## orthorhombic perovskite PbZrO3 (Pbam, orthorhombic), Cl interstitial
r²SCAN, against HSE06's band edges results
defect's donor level, below the conduction-band bottom: 2.59 eV
defect's acceptor level, above the valence-band top: 1.27 eV
defect's deepest level, from the nearer band edge: 1.27 eV

## monoclinic CoMoSeO6 (P21, monoclinic)
r²SCAN+U+rVV10 results
magnetic moment: 0.00 μB per atom

## monoclinic Cs2Sr3Cl8 (C2/m, monoclinic), Se interstitial
r²SCAN+rVV10 results
binding energy of one added Se atom: -1.45 eV
volume that one added Se atom takes up: 8.3 Å³
change of the cell's net moment with one Se atom added: 0.00 μB

## monoclinic Rb2NaZn2H5C4O14 (P21/c, monoclinic)
r2SCAN results
electronic permittivity by r2SCAN: 2.51

## Ba4Ir2O9 (P-62m)
r2SCAN results
remark: the magnetic order is undecided
largest atomic moment: 0.87 μB
magnetisation: 0.00 T
lead of parallel spins over the best other order: -1 meV per magnetic atom

## orthorhombic SrAuIn (Pnma, orthorhombic)
r2SCAN results
magnetic moment: 0.00 μB per atom

## Sc6TeSe5 (P-6m2)
r2SCAN results
surface energy of the lowest termination of the easiest face: 0.71 J/m²
work function of the lowest termination of the easiest face: 3.82 eV

## KBa3Pt8 (R3m)
r2SCAN results
bulk modulus: 116 GPa